Dy2FeN3 (Immm) was studied in r²SCAN, where its volume equals 12.6 Å³/atom. β-Mg2P2O7 (C2/m) was studied in r²SCAN, where its net magnetic moment equals 0.00 μB/atom. Within HSE, SrCaTi2O6 (Cmcm) is found to have a calculated least direct gap of 3.60 eV and a calculated band gap with spin-orbit coupling of 3.58 eV. Ba3Bi2O (Cmcm) was studied in r2SCAN+rVV10, for its lowest face, where its surface energy equals 0.50 J/m² and its work function equals 3.42 eV.